Calculated properties

formula; space group; theory; formation energy [eV atom⁻¹]
C7H11Cl4N2Sb; C2/c; r2SCAN+rVV10; -0.35